* Cl* on Ge(100)-(2×1) (1 OH + 1 H per dimer, all OH on the same side of the row), coverage of 0.78 nm⁻²: HSE06-D3//r²SCAN+rVV10 (remark: not checked against measurements; the program warned about an electronic state; a self-trapped state could be lower; the gap nearly closes, so it's sensitive to the cell and method) binding energy to the surface (negative if bound) -1.79 eV, E_ad referenced to 0.5 Cl₂ -0.48 eV
* aminated m-HfO₂(001) with 3.8 bridging NH₂/nm² and 3.8 bridging OH/nm², surface Hf atom (bonded to 5 O and N, and to Cl of the adsorbate; 1.2 Å below the adsorbate-free surface's top heavy atom) beside reacted SiMe3Cl (split into C3H9Si (on N) and Cl (on Hf)), surface coverage 0.95 nm⁻²: r²SCAN on r²SCAN+rVV10 geometries (remark: the surface is metastable, as it has a lower form; other products may be lower) ground-state partial charge on Hf from Bader analysis 2.59 e, net Bader charge of the core-ionized hafnium atom, core-hole charge included 2.71 e
* bixbyite In2O3 [Ia-3], Be on In's site, C2-symmetric In site, charge -1, Be relaxed off the site, no free-carrier scattering, 1e20 defects/cm³: r²SCAN + T-matrix and Boltzmann transport (remark: this method missed its lab check on dopants that give free carriers; the defect's scattering is probably a little low) average phonon-defect scattering rate at 0.5 THz due to force-constant changes only 0.042 ns⁻¹, average phonon-defect scattering rate at 1 THz due to force-constant changes only 0.75 ns⁻¹, average phonon-defect scattering rate at 1.5 THz due to force-constant changes only 5.0 ns⁻¹, average phonon-defect scattering rate at 2 THz due to force-constant changes only 24 ns⁻¹, average phonon-defect scattering rate at 3 THz due to force-constant changes only 83 ns⁻¹, average phonon-defect scattering rate at 4 THz due to force-constant changes only 94 ns⁻¹
* single F-for-O substitution in an amorphous InGaZnO₄ model obtained by cooling at 270 K ps⁻¹, host O site with Ga/Zn/Zn/In neighbours originally at 1.84/1.98/2.15/2.20 Å, E_F at CB minimum, w.r.t. ½F₂ and ½O₂: HISS (remark: a learned potential made the glass; not checked against measurements; one site in one model) formation energy of the defect in the +1 charge state 0.10 eV, formation energy of the defect in the -1 charge state 0.35 eV
* Mg–Re pair (neutral atoms, isolated), ΔE = E_pair − ΣE_atom, lowest electronic state identified: scalar-relativistic MP2 (remark: not checked against measurements; lacks spin-orbit coupling, which matters here) interaction energy ΔE_int at 1.6 Å 10.60 eV, interaction energy ΔE_int at 1.8 Å 5.732 eV, interaction energy ΔE_int at 2 Å 2.940 eV, interaction energy ΔE_int at 2.2 Å 1.472 eV
* layer of atomic H on the Al/Rh-terminated RhAl(110) surface, 10.6 × 10¹⁴ H atoms/cm²: BEEF-vdW on rescaled rev-vdW-DF2 geometries (remark: the same calculation in rev-vdW-DF2 missed its lab check on pure metals) mean adsorption energy per H atom (H taken from gaseous ½ H2, negative if exothermic) -0.12 eV
* (Mg, W)-codoped w-AlN with Mg on 6.25% and W on 2.08% of cation sites, zero pressure, one Al₄₄Mg₃WN₄₈ SQS, single-domain state: HSE06 (remark: not checked against measurements) stiffness coefficient C11 381 GPa, stiffness coefficient C12 138 GPa, stiffness coefficient C13 109 GPa, stiffness coefficient C33 333 GPa, stiffness coefficient C44 116 GPa
* the gas-phase reaction Pt(MeCp)Me3 + H2O → Pt(MeCp)Me2(OH) + CH4: transition-state theory on PBE0-D3(BJ) (remark: not checked against measurements; the barrier from the reactants' complex may be much higher) common logarithm of the pseudo-unimolecular rate constant in s⁻¹ at 200 °C with the co-reactant at 100 Pa -16.4, common logarithm of the pseudo-unimolecular rate constant in s⁻¹ at 300 °C with the co-reactant at 100 Pa -13.1, common logarithm of the pseudo-unimolecular rate constant in s⁻¹ at 400 °C with the co-reactant at 100 Pa -10.8
* HfSiO4 [I41/amd], F on O's site, charge 0, spin 1/2, about Cs symmetry, nucleus: O with 1 Si at 1.62 Å and 2 Hf at 2.10 to 2.30 Å, 1.62 Å from the atom with the most spin, mean of 2 alike: r²SCAN on HSE06 geometries (remark: this charge is never the stable one; the sign means little, as η is near 1) C_Q(¹⁷O) 2.73 MHz
* transition state for the gas-phase ligand-exchange reaction MoO₂Br₂ + Al(CH₃)₃ → MoO₂(CH₃)Br + Al(CH₃)₂Br, on the singlet surface: ωB97X-D3(BJ) length of the Mo-Br bond being cleaved 2.37 Å, Mayer bond order of the scissile molybdenum–bromine bond 1.11, length of the Al-C bond being cleaved 2.00 Å, Mayer bond order of the scissile aluminum–carbon bond 0.90, r(Mo–C) for the bond being formed 3.12 Å, Mayer bond order (MBO) of the Mo–C bond being formed 0.18
* gas-phase dissociative ionization e⁻ + InMe2(SiCl3) → InMe2 + SiCl3⁺ + 2 e⁻: ωB97M-V//ωB97X-D3(BJ) (remark: not checked against measurements) thermochemical onset at 0 K 10.62 eV
* SiO2 on Si0.75Ge0.25(001) strained to Si, Si atom (bonded to 3 O at 1.62 to 1.65 Å and 1 Si at 2.62 Å; 1.4 Å from the defect's centre; 3.3 Å into the amorphous SiO2 from the interface) at an O vacancy (charge 0; 3.0 Å into the amorphous SiO2 from the interface) in a stack: HSE06 (remark: one small model of the interface; the alloy is an ordered stand-in) ground-state IAO charge of Si 1.41 e
* adsorbate-free Ge₀.₈₇₅Sn₀.₁₂₅(001)-(2×1) with its in-plane lattice constrained to that of Ge (−1.9%), reaction SiH4(g) → SiH3* + H* (dissociative adsorption) at the two atoms of one dimer (bare Ge and bare Ge), surface cell area 2.56 nm²: rev-vdW-DF2//r²SCAN+rVV10 (remark: r2SCAN+rVV10 missed its lab check on barriers; one random arrangement of the alloy) E_a from the adsorbed state 0.69 eV, ΔE‡ measured from the infinitely separated reactants 0.42 eV, activation energy of the reverse reaction 1.54 eV, effective energy barrier (largest climb from any state to any later state on the path) 0.69 eV
* interstitial hydrogen in amorphous indium gallium zinc oxide (In:Ga:Zn = 1:1:4), mean of the samples: HSE06 (relaxed in HSE06) (remark: a learned potential made the glass; the activation energy is too high, to judge by measurements) migration energy for long-range transport measured from the global-minimum site, charge state +1 1.29 eV
* bare CoSi₂(111) slab whose topmost trilayer is Si–Co–Si, surface Si atom (bonded to 3 Co and 2 Si, and to C of the adsorbate; level with the adsorbate-free surface's top heavy atom) beside intact adsorbed CF2, surface coverage 0.91 nm⁻²: PBEsol ΔSCF on r²SCAN+rVV10 geometries (remark: its lab check passed, but had no case like this; at best metastable, as a reacted form is lower) E_B(Si 2p3/2) (E_F = 0, calibrated to one experimental line) 99.14 eV, silicon 2p3/2 core-electron binding energy shift (ΔCEBE) from the same level in the substrate -0.44 eV
* a Ga dangling bond (backed by two Sb and one O) near the interface of Al2O3 on Ga-terminated GaSb(001), 0.2 Å into the GaSb from interface 1, the upper cation-terminated (001) face of GaSb against Al2O3, total charge 0, reaction: Ga• + H2 → Ga-H + H: RPBE (remark: one path at one site in one model; the released atom ends up bonded, not free; the products have a lower arrangement; not checked against measurements) reverse reaction barrier 0.50 eV, ΔE_rxn 0.76 eV
* missing O atom near the interface of a Si₂N₂O film on Si(001), at a depth of 2.3 Å in amorphous Si₂N₂O from interface 2, 2-fold coordinated by Si: HSE06 (remark: one site in one model) total spin magnetisation in charge state +1 1 μ_B, smallest Si-Si interatomic distance across the vacant site (charge state +1) 4.48 Å, highest Hirshfeld atomic spin density, on Si, q = +1 0.54 μ_B
* the reaction Al(CH3)2F* → Al(CH3)2* + F* on Mo(321): r²SCAN+rVV10//rev-vdW-DF2 (remark: the same calculation in rev-vdW-DF2 missed its lab check) forward activation barrier from the adsorbed reactant 0.24 eV, E_TS − E(gas-phase reactant) -2.59 eV
* gas-phase dissociative ionization e⁻ + BCl2(StBu) → BCl(StBu)⁺ + Cl + 2 e⁻: r²SCAN-D4//ωB97X-D3(BJ) (remark: not checked against measurements) thermochemical onset at 0 K 11.32 eV
* single Ir adatom on fcc Co(100): transition-state theory on r²SCAN+rVV10 with RPBE's prefactor (remark: this method missed its lab check on barriers) per-path rate constant for hopping in the lowest-barrier direction at 25 °C 1.2e-05 s⁻¹, per-path rate constant for hopping in the lowest-barrier direction at 100 °C 0.035 s⁻¹, per-path rate constant for hopping in the lowest-barrier direction at 250 °C 320 s⁻¹, per-path rate constant for hopping in the lowest-barrier direction at 400 °C 50000 s⁻¹
* ruthenium (0001) surface, bare before adsorption, with 11.9 × 10¹⁴ Br atoms/cm² adsorbed, removal of one surface atom as RuBr2(g), surface unit cell of 0.76 nm²: r²SCAN+rVV10 (remark: not checked against measurements; a rebuilt layer, which a real surface needn't reach; an upper bound) energy required for removal at the least strongly held site found, any ligands being taken from the surface 2.33 eV
* Rh₂Si (rhodium silicide) [Pnma, orthorhombic], Si interstitial (Siᵢ): PBEsol + transition-state theory with r²SCAN vibrations (remark: the same calculation in r2SCAN missed its lab check on diffusion in compounds) log10(D_defect,a / cm² s⁻¹) at 300 °C -8.4
* an N dangling bond (backed by two Si) near the interface of nitrided SiO2 on Si(001), 1.9 Å into the amorphous SiO2 from interface 2, total charge -1, reaction: N-H → bare N + H in a nearby bond: HISS (remark: one path at one site in one model; the products have a lower arrangement; not checked against measurements) reverse reaction barrier 0.25 eV
* formation of surface-bound Al(CH₃) and acac fragments from Al(acac)(CH₃) adsorbed on the Al/Ir-terminated (110) facet of IrAl, acac: acetylacetonate: harmonic transition-state theory on optB88-vdW//rev-vdW-DF2 (remark: the same calculation in rev-vdW-DF2 missed its lab check on barriers; the saddle has no imaginary mode on a rigid slab; the surface itself rearranges; DFT didn't follow the whole path) 200 °C forward rate constant, log10(k/s⁻¹) 0.5, 300 °C forward rate constant, log10(k/s⁻¹) 2.7, 400 °C forward rate constant, log10(k/s⁻¹) 4.3, log10 of the reverse rate coefficient in s⁻¹ per surface site at 300 °C, for unit coverages of the reacting species 8.9